Simulation summary

Pd<sub>2</sub>PtAs (space group Cmcm) was studied in r²SCAN, where its E<sub>form</sub> equals -0.26 eV/atom.
Within r²SCAN, SrPd<sub>2</sub>Pt<sub>3</sub> (space group P6/mmm) is found to have an E<sub>form</sub> of -0.57 eV/atom.
BaAcMnN<sub>4</sub> (space group P2<sub>1</sub>/m) was studied in r²SCAN, where its E<sub>form</sub> equals -0.89 eV/atom.
Within r²SCAN+rVV10, BaPdSb<sub>2</sub> (space group Cmcm) is found to have an E<sub>form</sub> of -0.92 eV/atom.
K<sub>3</sub>PmEr<sub>2</sub>Te<sub>6</sub> (space group C2/m) was studied in r²SCAN+rVV10, where its E<sub>form</sub> equals -1.65 eV/atom.
Within r²SCAN+U, RbCaNpCl<sub>6</sub> (space group P-31c) is found to have an E<sub>form</sub> of -2.48 eV/atom.
Within r²SCAN+U, Li<sub>4</sub>NiPdO<sub>6</sub> (space group C2) is found to have an E<sub>form</sub> of -1.56 eV/atom.
C22H23ClN2O3 (space group P1) was studied in r²SCAN+rVV10, where its E<sub>form</sub> equals -0.10 eV/atom.
Within r²SCAN, Cr<sub>2</sub>Rh<sub>5</sub> (space group C2/c) is found to have an E<sub>form</sub> of -0.11 eV/atom.
Within r²SCAN, AcSi<sub>7</sub>P<sub>10</sub> (space group P1) is found to have an E<sub>form</sub> of -0.35 eV/atom.
Within r²SCAN, AgPt<sub>4</sub>Se<sub>8</sub> (space group F-43m) is found to have an E<sub>form</sub> of -0.39 eV/atom.
Within r²SCAN+rVV10, Cs<sub>2</sub>PbI<sub>2</sub>Br<sub>2</sub> (space group I4/mmm) is found to have an E<sub>form</sub> of -1.50 eV/atom.
TlNiCrS<sub>3</sub> (space group P2<sub>1</sub>/m) was studied in r²SCAN, where its E<sub>form</sub> equals -0.68 eV/atom.
Within r²SCAN, Pt4Cu4Au5 (space group I4/m) is found to have an E<sub>form</sub> of -0.06 eV/atom.
Within r²SCAN, SrEuNb<sub>4</sub>O<sub>12</sub> (space group Amm2) is found to have an E<sub>form</sub> of -3.06 eV/atom.
Within r²SCAN, Pd<sub>5</sub>Pt<sub>6</sub>Au (space group Immm) is found to have an E<sub>form</sub> of -0.01 eV/atom.